DFT results

crystal; system; method; remark; result
monoclinic ZrO2; Cl-F pair (Cl_O–F_O), charge -1, spin 1/2, on the O site with 3 Zr at a mean 2.09 Å and the O site with 3 Zr at a mean 2.09 Å, about C1 symmetry, nucleus: Zr with 5 O at 2.11 to 2.27 Å, 1 F at 2.35 Å and 1 Cl at 2.41 Å, 4.52 Å from the atom with the most spin; DD-PBE0 on HSE06 geometries; "hardly checked against measurements for such a metal; this charge is never the stable one; much of the isotropic part may be the PAW potential's error; the isotropic part is numerically unsure by about 3 MHz; the orbital term is left out, and may be large; the isotropic part lacks core polarization"; ⁹¹Zr isotropic hyperfine coupling constant -7.15 MHz
Sb-doped InGaZnO4 (R3m, 4% of Zn sites, 4.9×10²⁰ cm⁻³); Ga/Zn layer-ordered crystal, periodic neutral dopants on C_s sites, pristine r2SCAN cell, no SOC; LAK on r2SCAN geometries; the same calculation in HSE06 missed its lab check; "c-axis electron conductivity mass of the pristine host under equivalent rigid-band n-type doping 0.361 m0; optical effective mass perpendicular to the c axis (undoped host, rigid bands, same electron concentration) 0.358 m0"
uncovered (0001) face of cobalt; F atom (bonded to 3 Co of the surface) of adsorbed atomic F, adsorption density 1.19 nm⁻²; r2SCAN ΔSCF on r2SCAN+rVV10 geometries; its lab check passed, but had no case like this; F 1s core-level binding energy relative to E_F (calibrated against one experimental peak) 683.77 eV
polar orthorhombic (Pca21) Hf0.5Zr0.5O2 with Ba on 3.12% of the cation sites and W on 3.12% of the cation sites; stress-free, one quasi-random Hf15Zr15BaWO64 cell, single domain, axis 1 the long one and 3 along the polarization as counted from fluorite; DFT-HSE06; not checked against measurements; "elastic stiffness constant C11 222 GPa; elastic stiffness constant C22 368 GPa; elastic stiffness constant C33 355 GPa; elastic stiffness constant C23 117 GPa; elastic stiffness constant C13 51 GPa; elastic stiffness constant C12 88 GPa"
amorphous In-Ga-Zn-O (In:Ga:Zn = 2:3:1); "In atom (neighbours O at 2.13, 2.14, 2.16, 2.19, 2.19 and 2.62 Å; nearest metal Ga at 3.04 Å; 1.94 Å from the defect) at an O vacancy (charge +2; the missing O was bonded to 1 In and 2 Ga; nearest metals In at 1.9 Å, Ga at 2.5 Å, Ga at 2.6 Å, Ga at 3.0 Å and Ga at 3.3 Å)"; LAK on r2SCAN geometries; "such values missed their lab check, which had only other elements; a learned potential made the glass"; "¹¹⁵In NMR quadrupolar coupling parameter C_Q 306 MHz; quadrupolar asymmetry 0.24"
aqueous Ta-O scission with OH⁻ as the etching species (TaO(OH)2-OTaO(OH)2 cluster for Ta2O5); no explicit water beyond the model, etchant concentration 1 mol·L⁻¹, hydrolysis mechanism; PBE0-D3(BJ)/SMD//B3LYP-D4; "this method missed its lab check; includes the metal's uptake of water; the metal may hold too few waters; with so few waters the separated reactants lie too high, so the etchant seems too reactive; forms with a further bridge, which can be much lower, were left out"; "ΔG of the reactant complex vs. separated reactants (25 °C) -120.5 kJ mol⁻¹; ΔG_PC relative to isolated reactants (T = 25 °C) -65.8 kJ mol⁻¹"
[Ir(H2O)6]³⁺(aq) + C6H5N3(aq) ⇌ [Ir(C6H5N3)(H2O)5]³⁺(aq) + H2O; ligand, in any protonation state: benzotriazole; r2SCAN-D4/SMD//B3LYP-D4 with no outer waters; "the same calculation in ωB97M-V/SMD missed its lab check; the method's mean absolute error on like measurements is 10.1 log units"; log stability constant (log₁₀ K) at 25 °C 11.3
rearranged amorphous Al2O3 with F; one impact of a neutral 50 eV Ar atom, at normal incidence, lateral offsets 0.41 Å from Al (1.6 Å down from the top) and 1.94 Å from O (0.8 Å down from the top), surface at 0 K, at F_max on the projectile; DFT-r2SCAN; "not checked against measurements; one trajectory, not a mean; a learned potential made the glass"; E_pot relative to the resting slab plus the isolated projectile 25.43 eV